orthorhombic radium gallium nitride Ra3GaN3 (Pnma) by DFT-r2SCAN → density 7.46 g/cm³, energy above competing phases 42 meV/atom, cohesive energy 3.57 eV/atom
BiGaGe2Te6 (R3) by r²SCAN+rVV10 → density 6.26 g/cm³, energy above competing phases 31 meV/atom, cohesive energy 3.05 eV/atom
orthorhombic lithium gallium aluminum oxide LiGaAl2O5 (Ima2) by DFT-r2SCAN → density 3.73 g/cm³, energy above competing phases 154 meV/atom, cohesive energy 5.55 eV/atom
orthorhombic cadmium aluminum sulfide (Imma) by DFT-r2SCAN → density 2.90 g/cm³, energy above competing phases 41 meV/atom, cohesive energy 3.99 eV/atom; vs measured: CdAl2S4 (thiogallate, I-4): density 3.06 g/cm³
orthorhombic Co5Ge5Li3Ti3V2 (Imm2) by r²SCAN+rVV10 → density 6.80 g/cm³, energy above competing phases 21 meV/atom, cohesive energy 4.63 eV/atom
rhombohedral Be4HgSe3Te (R3m) by DFT-r2SCAN → density 5.48 g/cm³, energy above competing phases 77 meV/atom, cohesive energy 3.49 eV/atom
Na2LiTaNb2O6 (R3m) by DFT-r2SCAN → density 6.83 g/cm³, energy above competing phases 18 meV/atom, cohesive energy 5.96 eV/atom
L12 LaSn3 (Pm-3m) by DFT-r2SCAN → density 7.43 g/cm³, energy above competing phases 3 meV/atom, cohesive energy 3.99 eV/atom, states at Fermi level 0.71 per eV per atom
ScV(BO3)2 (R-3) by DFT-r2SCAN → density 3.74 g/cm³, energy above competing phases 11 meV/atom, cohesive energy 6.76 eV/atom
rhombohedral molybdenum(IV) sulfide by r²SCAN+D4 → density 4.89 g/cm³, energy above competing phases -255 meV/atom; vs measured: density 5.0098 g/cm³ (3R, single crystal)
orthorhombic nickel platinum oxide NiPt3O6 (Cmmm) by r²SCAN+U → density 11.01 g/cm³, energy above competing phases -21 meV/atom
monoclinic As5In7S3 (Cm) by r²SCAN+rVV10 → density 5.09 g/cm³, energy above competing phases 46 meV/atom, cohesive energy 3.32 eV/atom
tetragonal BeCu2Se4Si (I-4) by DFT-r2SCAN → density 5.07 g/cm³, energy above competing phases 3 meV/atom, cohesive energy 3.81 eV/atom
HoOsB2 (Pnma) by DFT-r2SCAN → density 12.74 g/cm³, energy above competing phases -4 meV/atom, states at Fermi level 0.36 per eV per atom
chalcopyrite ZnGeAs2 (I-42d) by DFT-r2SCAN → density 5.30 g/cm³, energy above competing phases -61 meV/atom, cohesive energy 3.00 eV/atom; vs measured: density 5.32 g/cm³ (chalcopyrite)
tetragonal Hf-Ta-Nb compound HfTa2Nb5 (P4/mmm), non-spin-polarized by DFT-r2SCAN → density 11.26 g/cm³, cohesive energy 6.76 eV/atom, states at Fermi level 1.484 per eV per atom